Calculated properties

[RPBE] Pb3Er8Bi5Te24 in Cm (remark: on (001)): double layer's capacitance in RPBE = 12.3 μF/cm², potential of zero charge in RPBE = 0.75 V